gas-phase dissociation ZnMe(CF3)⁺ → Zn(CF3) + CH3⁺ by ωB97M-V//ωB97X-D3(BJ) (remark: not checked against measurements) => dissociation energy at 0 K 3.16 eV
gas-phase dissociation BF3(NHMe2)⁺ (in loosely held pieces) → BF2(NHMe2)⁺ + F by ωB97M-V//ωB97X-D3(BJ) (remark: not checked against measurements) => dissociation energy at 0 K 3.09 eV
gas-phase dissociation BH2(NMe2)⁺ → BH2⁺ + NMe2 by ωB97M-V//ωB97X-D3(BJ) (remark: not checked against measurements) => dissociation energy at 0 K 4.69 eV
gas-phase dissociation SnH2(iPr)⁺ → SnH2⁺ (as loosely held pieces) + iPr by ωB97M-V//ωB97X-D3(BJ) (remark: not checked against measurements) => dissociation energy at 0 K 2.20 eV
gas-phase dissociation MoCl4(OiPr)⁻ → MoCl4 + OiPr⁻ by ωB97M-V//ωB97X-D3(BJ) (remark: not checked against measurements) => dissociation energy at 0 K 4.34 eV
SiFI3⁻(g) → SiFI2⁻(g) + I(g) by ωB97M-V//ωB97X-D3(BJ) (remark: not checked against measurements) => dissociation energy at 0 K 1.35 eV
the gas-phase dissociation LaHCl2⁻ → LaCl2 + H⁻ by ωB97M-V//ωB97X-D3(BJ) (remark: not checked against measurements) => dissociation energy at 0 K 3.39 eV
gas-phase dissociation HfF(NMe2)2⁻ → HfF(NMe2)⁻ + NMe2 by ωB97M-V//ωB97X-D3(BJ) (remark: not checked against measurements) => dissociation energy at 0 K 3.77 eV
gas-phase formation of OH⁻ from La(OH)⁻ by loss of atomic La by ωB97M-V//ωB97X-D3(BJ) (remark: not checked against measurements; an atom's spin-orbit lowering may be too small) => dissociation energy at 0 K 4.03 eV
reaction S(O)H2⁺(g) → H2S⁺(g) + O(g) by ωB97M-V//ωB97X-D3(BJ) (remark: not checked against measurements) => dissociation energy at 0 K 3.15 eV
gas-phase dissociation AgCl(CNMe)⁺ → Ag(CNMe) + Cl⁺, CNMe: methyl isocyanide by ωB97M-V//ωB97X-D3(BJ) (remark: not checked against measurements) => dissociation energy at 0 K 8.52 eV
gas-phase dissociation Mo(C4H6)(CO)3⁺ → Mo(CO)3 + 1,3-C4H6⁺, ligand: butadiene by ωB97M-V//ωB97X-D3(BJ) (remark: not checked against measurements) => dissociation energy at 0 K 3.91 eV
gas-phase dissociation ScCl3(OMe2)⁺ → ScCl3 + Me2O⁺ by ωB97M-V//ωB97X-D3(BJ) (remark: not checked against measurements) => dissociation energy at 0 K 1.27 eV
gas-phase dissociation ZnMe(NHtBu)⁻ → Zn(NHtBu)⁻ + CH3 by ωB97M-V//ωB97X-D3(BJ) (remark: not checked against measurements; the ion is at best metastable) => dissociation energy at 0 K 1.60 eV
gas-phase dissociation Mo(O)HCl⁺ (rearranged) → MoHCl⁺ (rearranged) + O by ωB97M-V//ωB97X-D3(BJ) (remark: not checked against measurements) => dissociation energy at 0 K 6.10 eV
NH2⁻ + PH fragmentation channel of gas-phase PH(NH2)⁻ by ωB97M-V//ωB97X-D3(BJ) (remark: not checked against measurements) => dissociation energy at 0 K 3.27 eV